Relaxed structures from a DFT study of the Sb vacancy at the Al core of the 30° Shockley partial in AlSb (F-43m)

They can include metastable forms and reference structures, such as a clean host or a free molecule. Learned potentials proposed many of the starting structures, and made any amorphous part.

The defect in the perfect supercell (Al288Sb287, net moment 1 μB), relaxed in r2SCAN:
575
Lattice="22.7057 -21.4071 0 22.7057 21.4071 0 0 0 17.4789" pbc="T T T"
Sb 22.703 -18.734 -0.001
Al 25.226 -17.842 -0.002
Sb 17.66 -15.16 0
Sb 25.226 -15.165 0
Al 20.184 -14.269 0
Sb 12.614 -11.595 -0.001
Sb 20.185 -11.592 0.002
Sb 27.745 -11.599 0.002
Al 15.138 -10.701 0.001
Al 22.709 -10.702 0.003
Sb 30.228 -8.064 0.006
Sb 15.142 -8.024 0.001
Sb 22.723 -8.025 0.005
Al 10.091 -7.135 0
Al 17.666 -7.131 0.003
Al 25.252 -7.137 0.002
Sb 10.092 -4.459 -0.001
Sb 17.664 -4.455 0.002
Sb 25.239 -4.462 0.01
Sb 32.816 -4.403 0.008
Al 12.616 -3.564 0
Al 20.188 -3.565 0.005
Al 27.762 -3.575 0.008
Sb 20.185 -0.889 0.001
Sb 27.758 -0.9 0.009
Sb 35.322 -0.885 0.002
Al 15.135 0.012 -0.002
Al 22.71 -0.001 0.005
Al 30.284 -0.022 0.001
Al 37.846 0.004 -0.002
Sb 22.706 2.675 -0.001
Sb 30.28 2.658 0.003
Sb 37.843 2.679 0
Al 25.231 3.563 0.002
Al 32.798 3.565 0.002
Al 40.366 3.57 -0.001
Sb 32.797 6.241 0
Al 27.752 7.128 0
Al 35.319 7.136 0
Al 30.272 10.701 -0.002
Al 32.584 -6.984 0.4
Al 36.601 -7.118 2.125
Sb 13.836 6.314 2.119
Sb 16.349 9.845 2.121
Al 11.343 10.681 2.121
Sb 18.846 13.391 2.122
Al 21.444 -17.838 2.184
Sb 21.444 -15.162 2.185
Sb 29.007 -15.166 2.185
Al 16.399 -14.268 2.185
Al 23.967 -14.272 2.186
Sb 16.4 -11.592 2.186
Sb 23.967 -11.596 2.189
Sb 31.526 -11.602 2.195
Al 11.352 -10.703 2.184
Al 18.924 -10.699 2.187
Al 26.491 -10.711 2.192
Sb 11.355 -8.027 2.185
Sb 18.932 -8.023 2.188
Sb 26.492 -8.033 2.201
Al 13.88 -7.133 2.187
Al 21.459 -7.134 2.191
Al 29.009 -7.135 2.236
Sb 6.306 -4.461 2.182
Sb 13.879 -4.456 2.185
Sb 21.452 -4.458 2.191
Sb 29.018 -4.462 2.204
Sb 36.584 -4.449 2.196
Al 8.829 -3.566 2.183
Al 16.402 -3.562 2.187
Al 23.977 -3.57 2.196
Al 31.534 -3.563 2.237
Al 39.109 -3.561 2.182
Sb 1.257 -0.896 2.182
Sb 8.83 -0.888 2.182
Sb 16.399 -0.885 2.182
Sb 23.973 -0.894 2.192
Sb 31.543 -0.891 2.202
Sb 39.105 -0.886 2.185
Al 3.78 -0.003 2.183
Al 11.353 0.008 2.181
Al 18.924 0.005 2.185
Al 26.497 -0.007 2.196
Al 34.067 0.002 2.192
Al 41.628 0.002 2.183
Sb 3.781 2.673 2.183
Sb 11.351 2.686 2.178
Sb 18.919 2.681 2.177
Sb 26.493 2.669 2.189
Sb 34.06 2.677 2.188
Sb 41.627 2.678 2.184
Al 6.304 3.565 2.183
Al 13.858 3.62 2.154
Al 21.444 3.568 2.183
Al 29.018 3.554 2.189
Al 36.583 3.57 2.186
Sb 21.44 6.245 2.175
Sb 29.015 6.232 2.185
Sb 36.582 6.246 2.185
Al 8.824 7.13 2.182
Al 23.965 7.132 2.181
Al 31.535 7.133 2.186
Al 16.372 7.166 2.151
Sb 23.96 9.808 2.175
Sb 31.534 9.809 2.184
Al 18.883 10.716 2.151
Al 26.486 10.696 2.181
Sb 26.485 13.374 2.179
Al 21.392 14.268 2.154
Al 29.008 14.27 2.182
Sb 21.434 16.944 2.178
Al 23.96 17.834 2.18
Sb 34.086 -8.046 2.266
Sb 15.123 2.704 4.34
Sb 17.642 6.261 4.337
Al 12.608 7.147 4.345
Sb 12.603 9.823 4.325
Sb 20.16 9.821 4.336
Al 15.128 10.709 4.335
Sb 15.123 13.385 4.328
Sb 22.676 13.38 4.34
Al 17.648 14.272 4.346
Sb 22.704 -18.732 4.369
Al 25.227 -17.841 4.369
Sb 17.66 -15.16 4.37
Sb 25.226 -15.165 4.371
Al 20.183 -14.269 4.371
Al 27.749 -14.276 4.372
Sb 12.615 -11.593 4.37
Sb 20.185 -11.592 4.373
Sb 27.748 -11.6 4.377
Al 15.138 -10.7 4.371
Al 22.71 -10.703 4.376
Al 30.271 -10.714 4.384
Sb 15.146 -8.023 4.372
Sb 22.717 -8.027 4.381
Sb 30.277 -8.036 4.411
Al 10.089 -7.135 4.369
Al 17.672 -7.13 4.377
Al 25.242 -7.136 4.397
Sb 10.091 -4.458 4.368
Sb 17.666 -4.453 4.373
Sb 25.238 -4.462 4.386
Sb 32.806 -4.459 4.412
Sb 40.364 -4.458 4.366
Al 5.041 -3.571 4.366
Al 12.615 -3.563 4.368
Al 20.192 -3.566 4.378
Al 27.762 -3.574 4.399
Al 35.329 -3.561 4.385
Sb 5.043 -0.895 4.367
Sb 12.614 -0.886 4.366
Sb 20.187 -0.889 4.372
Sb 27.758 -0.899 4.385
Sb 35.324 -0.887 4.377
Sb 42.887 -0.892 4.368
Al -0.001 -0.001 4.368
Al 7.566 -0.001 4.367
Al 15.132 0.022 4.357
Al 22.713 -0.003 4.378
Al 30.281 -0.011 4.397
Al 37.847 0.004 4.372
Sb 7.566 2.675 4.368
Sb 22.707 2.674 4.37
Sb 30.28 2.665 4.38
Sb 37.844 2.679 4.371
Al 10.088 3.569 4.366
Al 17.651 3.583 4.354
Al 25.233 3.56 4.376
Al 32.8 3.565 4.375
Al 40.367 3.571 4.37
Sb 10.088 6.244 4.365
Sb 25.227 6.237 4.368
Sb 32.797 6.242 4.371
Al 20.169 7.144 4.351
Al 27.753 7.122 4.373
Al 35.32 7.137 4.37
Sb 27.749 9.801 4.367
Al 22.688 10.704 4.352
Al 30.27 10.701 4.368
Sb 30.271 13.377 4.367
Al 25.208 14.266 4.355
Sb 25.223 16.943 4.364
Al 20.181 17.839 4.365
Al 32.79 -7.13 4.461
Al 36.583 -7.133 6.529
Sb 16.393 -0.875 6.546
Sb 11.35 2.677 6.55
Sb 18.913 2.687 6.542
Al 13.872 3.573 6.539
Al 21.439 3.573 6.549
Sb 13.871 6.246 6.528
Sb 21.432 6.25 6.54
Al 16.393 7.14 6.533
Al 23.959 7.135 6.548
Sb 16.392 9.815 6.52
Sb 23.953 9.812 6.54
Al 11.35 10.701 6.526
Al 18.915 10.705 6.532
Al 26.48 10.698 6.547
Sb 18.917 13.381 6.529
Sb 26.474 13.375 6.543
Al 21.439 14.27 6.539
Al 29.001 14.268 6.549
Sb 21.442 16.947 6.55
Al 21.444 -17.838 6.554
Sb 21.444 -15.162 6.556
Sb 29.011 -15.166 6.556
Al 16.399 -14.268 6.555
Al 23.967 -14.271 6.557
Sb 16.401 -11.591 6.556
Sb 23.97 -11.595 6.561
Sb 31.535 -11.6 6.562
Al 11.351 -10.703 6.554
Al 18.924 -10.698 6.558
Al 26.495 -10.708 6.567
Sb 11.353 -8.026 6.554
Sb 18.939 -8.021 6.564
Sb 26.507 -8.032 6.582
Sb 34.065 -8.032 6.637
Al 13.878 -7.132 6.555
Al 21.469 -7.134 6.575
Al 29.03 -7.142 6.61
Sb 6.303 -4.463 6.551
Sb 13.877 -4.455 6.554
Sb 21.457 -4.458 6.566
Sb 29.026 -4.469 6.585
Sb 36.586 -4.458 6.563
Al 8.827 -3.569 6.553
Al 16.399 -3.555 6.553
Al 23.985 -3.573 6.578
Al 31.548 -3.581 6.611
Al 39.108 -3.566 6.553
Sb 1.26 -0.894 6.553
Sb 8.828 -0.893 6.552
Sb 23.976 -0.897 6.566
Sb 31.546 -0.906 6.582
Sb 39.106 -0.89 6.556
Al 3.783 -0.002 6.553
Al 11.35 0.002 6.552
Al 18.92 0.009 6.552
Al 26.503 -0.013 6.577
Al 34.065 -0.002 6.567
Al 41.628 0.002 6.554
Sb 3.783 2.674 6.554
Sb 26.495 2.664 6.563
Sb 34.061 2.674 6.56
Sb 41.627 2.678 6.554
Al 29.022 3.544 6.574
Al 6.305 3.566 6.553
Al 36.583 3.57 6.557
Sb 29.015 6.226 6.561
Sb 36.582 6.246 6.555
Al 8.829 7.132 6.552
Al 31.534 7.132 6.556
Sb 31.533 9.809 6.553
Al 23.965 17.837 6.551
Sb 22.705 -18.731 8.739
Al 25.228 -17.84 8.739
Sb 17.661 -15.16 8.74
Sb 25.228 -15.164 8.74
Al 20.184 -14.267 8.741
Al 27.751 -14.273 8.741
Sb 12.614 -11.595 8.739
Sb 20.186 -11.59 8.742
Sb 27.758 -11.598 8.747
Al 15.137 -10.7 8.74
Al 22.709 -10.699 8.745
Sb 15.141 -8.024 8.74
Al 10.087 -7.136 8.737
Al 17.665 -7.128 8.742
Sb 10.09 -4.46 8.738
Sb 17.662 -4.45 8.739
Sb 40.366 -4.459 8.737
Al 5.043 -3.571 8.737
Al 12.614 -3.565 8.739
Al 20.188 -3.562 8.745
Sb 5.044 -0.895 8.738
Sb 12.613 -0.889 8.737
Sb 20.182 -0.886 8.739
Sb 35.325 -0.898 8.748
Sb 42.889 -0.891 8.738
Al 0 0 8.738
Al 7.566 -0.002 8.738
Al 15.134 0.011 8.736
Al 22.708 0.001 8.745
Al 37.844 0.001 8.742
Sb 7.567 2.674 8.738
Sb 15.13 2.688 8.732
Sb 22.702 2.678 8.736
Sb 37.844 2.677 8.741
Al 10.089 3.568 8.736
Al 17.655 3.575 8.731
Al 25.228 3.564 8.742
Al 32.797 3.564 8.745
Al 40.366 3.57 8.74
Sb 10.089 6.242 8.736
Sb 25.223 6.242 8.734
Sb 32.795 6.24 8.74
Sb 17.651 6.251 8.724
Al 12.613 7.129 8.718
Al 20.175 7.139 8.729
Al 27.748 7.129 8.739
Al 35.318 7.135 8.74
Sb 12.622 9.798 8.693
Sb 20.172 9.815 8.723
Sb 27.745 9.806 8.734
Al 15.138 10.702 8.708
Al 22.697 10.702 8.729
Al 30.268 10.701 8.737
Sb 15.151 13.376 8.697
Sb 22.693 13.379 8.731
Sb 30.267 13.378 8.735
Al 17.665 14.273 8.719
Al 25.218 14.267 8.734
Sb 25.225 16.944 8.736
Al 20.181 17.84 8.735
Al 30.286 -10.715 8.76
Sb 22.744 -8.023 8.762
Sb 30.301 -8.04 8.794
Al 25.284 -7.142 8.791
Sb 25.254 -4.466 8.765
Sb 32.818 -4.482 8.795
Al 27.785 -3.59 8.786
Al 35.335 -3.576 8.761
Sb 27.767 -0.913 8.764
Al 30.3 -0.051 8.792
Sb 30.286 2.637 8.761
Al 32.82 -7.153 8.869
Al 21.444 -17.837 10.924
Sb 21.446 -15.16 10.925
Sb 29.014 -15.165 10.923
Al 16.398 -14.27 10.924
Al 23.969 -14.268 10.925
Sb 16.399 -11.593 10.925
Sb 23.97 -11.591 10.927
Sb 31.547 -11.593 10.941
Al 11.35 -10.703 10.923
Al 18.922 -10.699 10.926
Al 26.494 -10.7 10.93
Sb 11.351 -8.026 10.923
Sb 18.93 -8.022 10.927
Al 36.603 -7.158 10.885
Al 13.876 -7.133 10.924
Al 21.456 -7.133 10.933
Sb 6.305 -4.462 10.922
Sb 13.877 -4.456 10.924
Sb 21.451 -4.457 10.93
Sb 36.583 -4.473 10.942
Al 8.828 -3.568 10.923
Al 16.399 -3.56 10.926
Al 23.977 -3.569 10.939
Al 39.096 -3.57 10.92
Sb 1.26 -0.894 10.923
Sb 8.829 -0.892 10.923
Sb 16.396 -0.883 10.923
Sb 23.971 -0.893 10.931
Sb 39.106 -0.893 10.923
Al 3.782 -0.002 10.923
Al 11.352 0.003 10.922
Al 18.921 0.006 10.924
Al 26.496 -0.007 10.938
Al 34.057 -0.006 10.93
Al 41.627 0.001 10.923
Sb 3.783 2.674 10.924
Sb 11.351 2.679 10.921
Sb 18.917 2.682 10.918
Sb 26.491 2.67 10.928
Sb 34.057 2.671 10.926
Sb 41.627 2.677 10.924
Al 6.306 3.567 10.922
Al 13.87 3.584 10.92
Al 21.441 3.57 10.922
Al 29.017 3.556 10.931
Al 36.58 3.565 10.925
Sb 21.438 6.246 10.915
Sb 29.012 6.234 10.924
Sb 36.581 6.243 10.924
Sb 13.864 6.263 10.919
Al 8.828 7.144 10.92
Al 16.39 7.144 10.91
Al 23.962 7.134 10.92
Al 31.533 7.134 10.924
Sb 16.388 9.818 10.903
Sb 23.959 9.811 10.917
Sb 31.532 9.81 10.922
Al 11.381 10.688 10.882
Al 18.911 10.707 10.91
Al 26.484 10.699 10.92
Sb 18.9 13.383 10.919
Sb 26.482 13.376 10.92
Al 21.428 14.269 10.919
Al 29.007 14.269 10.922
Sb 21.441 16.946 10.921
Al 23.964 17.836 10.921
Sb 26.584 -8.027 10.976
Sb 29.06 -4.493 10.972
Sb 31.568 -0.984 10.977
Sb 34.104 -8.062 11.066
Al 29.154 -7.168 11.053
Al 31.616 -3.695 11.057
Sb 22.705 -18.731 13.108
Al 25.228 -17.839 13.108
Sb 17.66 -15.162 13.109
Sb 25.23 -15.163 13.109
Al 20.183 -14.269 13.109
Al 27.753 -14.27 13.106
Sb 12.613 -11.594 13.108
Sb 20.184 -11.592 13.111
Sb 27.748 -11.596 13.105
Al 15.137 -10.701 13.109
Al 22.708 -10.702 13.112
Al 30.259 -10.683 13.12
Sb 15.14 -8.024 13.11
Sb 22.723 -8.026 13.116
Al 10.089 -7.135 13.108
Al 17.665 -7.131 13.112
Al 25.252 -7.142 13.12
Sb 10.091 -4.459 13.108
Sb 17.662 -4.454 13.111
Sb 25.242 -4.464 13.122
Sb 40.361 -4.458 13.104
Al 5.043 -3.57 13.107
Al 12.614 -3.564 13.109
Al 20.187 -3.564 13.114
Al 27.768 -3.579 13.127
Al 35.294 -3.566 13.122
Sb 5.044 -0.893 13.108
Sb 12.614 -0.888 13.108
Sb 20.183 -0.888 13.11
Sb 27.761 -0.902 13.121
Sb 35.319 -0.893 13.106
Sb 42.887 -0.892 13.108
Al -0.002 -0.001 13.108
Al 7.567 0.001 13.108
Al 15.134 0.012 13.108
Al 22.708 0.001 13.114
Al 30.289 -0.021 13.12
Al 37.841 -0.004 13.107
Sb 7.567 2.677 13.108
Sb 15.13 2.691 13.106
Sb 22.705 2.677 13.107
Sb 30.28 2.659 13.114
Sb 37.842 2.674 13.109
Al 10.089 3.572 13.105
Al 17.655 3.577 13.104
Al 25.229 3.564 13.111
Al 32.798 3.565 13.111
Al 40.364 3.568 13.108
Sb 10.087 6.247 13.103
Sb 25.226 6.241 13.106
Sb 32.796 6.241 13.109
Sb 17.651 6.253 13.098
Al 20.176 7.139 13.1
Al 27.751 7.129 13.108
Al 35.319 7.136 13.108
Al 12.598 7.162 13.109
Sb 12.592 9.844 13.096
Sb 20.171 9.815 13.097
Sb 27.748 9.806 13.105
Al 15.117 10.717 13.08
Al 22.695 10.702 13.102
Al 30.271 10.702 13.107
Sb 15.101 13.389 13.098
Sb 22.691 13.378 13.104
Sb 30.271 13.378 13.107
Al 17.632 14.276 13.11
Al 25.218 14.267 13.106
Sb 25.225 16.944 13.107
Al 20.179 17.839 13.105
Sb 30.561 -8.032 13.221
Sb 32.898 -4.742 13.226
Al 33.391 -7.576 13.683
Al 33.911 -10.317 15.059
Al 36.187 -7.127 15.074
Al 29.06 -7.148 15.246
Al 31.564 -3.611 15.246
Al 21.442 -17.84 15.293
Sb 21.444 -15.163 15.294
Sb 29.015 -15.156 15.291
Al 16.398 -14.269 15.293
Al 23.967 -14.271 15.293
Sb 16.399 -11.593 15.294
Sb 23.968 -11.595 15.297
Sb 31.535 -11.583 15.276
Al 11.352 -10.703 15.293
Al 18.923 -10.7 15.295
Al 26.493 -10.706 15.29
Sb 11.354 -8.026 15.293
Sb 18.93 -8.023 15.297
Sb 26.526 -8.031 15.3
Al 13.878 -7.133 15.295
Al 21.456 -7.134 15.299
Sb 6.306 -4.461 15.292
Sb 13.878 -4.456 15.294
Sb 21.451 -4.458 15.299
Sb 29.032 -4.473 15.311
Sb 36.572 -4.463 15.278
Al 8.829 -3.567 15.293
Al 16.4 -3.561 15.296
Al 23.975 -3.569 15.302
Al 39.098 -3.576 15.289
Sb 1.26 -0.894 15.292
Sb 8.829 -0.89 15.293
Sb 16.397 -0.883 15.293
Sb 23.971 -0.894 15.299
Sb 31.552 -0.926 15.299
Sb 39.098 -0.896 15.291
Al 3.783 0 15.293
Al 11.352 0.005 15.293
Al 18.922 0.006 15.294
Al 26.496 -0.006 15.301
Al 34.063 -0.003 15.29
Al 41.622 -0.002 15.291
Sb 3.784 2.677 15.293
Sb 11.35 2.682 15.29
Sb 18.919 2.682 15.289
Sb 26.492 2.67 15.297
Sb 34.059 2.674 15.296
Sb 41.625 2.675 15.293
Al 6.307 3.574 15.292
Al 13.867 3.589 15.29
Al 21.443 3.57 15.292
Al 29.017 3.556 15.297
Al 36.582 3.568 15.293
Sb 21.439 6.246 15.286
Sb 29.014 6.234 15.294
Sb 36.581 6.244 15.293
Sb 13.863 6.27 15.284
Al 8.835 7.146 15.288
Al 23.964 7.133 15.29
Al 31.535 7.133 15.294
Al 16.388 7.156 15.279
Sb 16.372 9.83 15.274
Sb 23.961 9.81 15.287
Sb 31.534 9.81 15.292
Al 18.899 10.706 15.278
Al 26.485 10.699 15.29
Sb 18.895 13.382 15.285
Sb 26.483 13.376 15.29
Al 21.424 14.27 15.289
Al 29.008 14.269 15.292
Sb 21.439 16.946 15.29
Al 23.963 17.837 15.291
Sb 12.496 9.986 17.286
Sb 14.944 13.432 17.296
Al 12.567 7.265 17.406
Al 15.057 10.759 17.42
Al 17.53 14.273 17.409
Al 27.749 -14.276 17.477
Al 30.279 -10.751 17.475
Sb 40.351 -4.462 17.471
Al 5.043 -3.569 17.477
Al 35.367 -3.557 17.476
Sb 5.045 -0.892 17.477
Sb 12.614 -0.887 17.477
Sb 42.882 -0.896 17.476
Al 7.568 0.005 17.477
Sb 7.569 2.683 17.476
Sb 15.132 2.691 17.471
Al 10.092 3.58 17.473
Al 17.656 3.579 17.471
Sb 25.227 6.24 17.476
Sb 10.087 6.26 17.47
Sb 17.65 6.255 17.462
Al 20.175 7.14 17.469
Sb 20.168 9.815 17.462
Sb 27.749 9.805 17.475
Al 22.694 10.701 17.469
Sb 22.691 13.377 17.47
Sb 30.273 13.378 17.477
Al 25.218 14.267 17.475
Sb 25.226 16.944 17.476
Al 20.173 17.833 17.473
Al 22.7 21.403 17.476
